Calculated properties

Compound  System  Theory  Remark  Core-level Al 2p3/2 binding-energy shift (relative to the substrate's own line) [eV]  Initial-state part of the Al 2p3/2 shift (relative to the substrate's own line) [eV]  Final-state (screening) part of the Al 2p3/2 shift (relative to the substrate's own line) [eV]
bare (0001) surface of α-Al₂O₃  surface Al atom (bonded to 3 O, and to Cl of the adsorbate; 0.5 Å above the adsorbate-free surface's top heavy atom) beside reacted SiMeCl3 (split into CH3Cl2Si (on Al and O) and Cl (on Al)), adsorption density 0.73 nm⁻²  r²SCAN ΔSCF on r²SCAN+rVV10 geometries  its lab check passed, but had no case like this; other products may be lower  -0.80  -1.09  0.29